With LAK on r²SCAN geometries, we obtain for a Ga atom (bonded to 4 O; 2.39 Å from the defect) at interstitial H (charge -1; as a hydroxyl; nearest metals Ga at 2.4 Å, Ga at 2.6 Å, Zn at 2.6 Å, Ga at 2.7 Å and Zn at 2.9 Å) in amorphous gallium zinc oxide with an atomic Ga:Zn ratio of 5:1 (remark: such values missed their lab check; a learned potential made the glass; metals trap two of the electrons; includes a lasting rearrangement of the glass) a ⁷¹Ga C_Q of 14.4 MHz.